DFT results

Within MEAM (force field), NiPt intermetallic (P3m1) (-1.6% (112̄0) biaxial strain) is found to have an E_strained − E_unstrained of 7.028 meV/atom and an average in-plane normal stress (+ tensile, − compressive) of -5.332 GPa.